strained cells' levels (r2SCAN, without spin-orbit coupling) run on ordered Bi2Te1.5Se1.5 in #160, temperature: 600, bands: hse06, carriers: holes, doping: 19 finished: valence-band deformation potential = 4.4 eV